compound, symmetry, case, theory, remark, result, measured
CaIn2TiO6, R3, at 6 GPa, r²SCAN+D3(BJ), -, ε∞ (isotropic average) 4.512; n∞ (orientational average) 2.124; refractive index difference ne − no -0.084, -
ordered YAl0.5Ga0.5O3, P2_1/c, -, PBEsol, -, ε∞ (isotropic average) 4.335; n∞ (orientational average) 2.082, -
aluminum vanadate, Fd-3m, -, AK13, -, ε∞ (isotropic average) 3.811; n∞ (orientational average) 1.952; refractive index difference ne − no 0.000, -
BaHCl2, P2/m, -, r2SCAN, -, ε∞ (isotropic average) 2.848; n∞ (orientational average) 1.688, -
Na2Li3InO4, C2, -, r²SCAN+D3(BJ)-ATM, -, ε∞ (isotropic average) 3.286; n∞ (orientational average) 1.813, -
copper aluminum ditelluride, I-42d, -, PBEsol, doubtful, ε∞ (isotropic average) 10.11; n∞ (orientational average) 3.180, refractive index 3.3 (chalcopyrite)
CaYAgTe3, Cmcm, -, r²SCAN+D3(BJ)-ATM, doubtful, ε∞ (isotropic average) 8.616; n∞ (orientational average) 2.935, -
K2AgRhF6, Fm-3m, -, r2SCAN, -, ε∞ (isotropic average) 3.161; n∞ (orientational average) 1.778; refractive index difference ne − no 0.000, -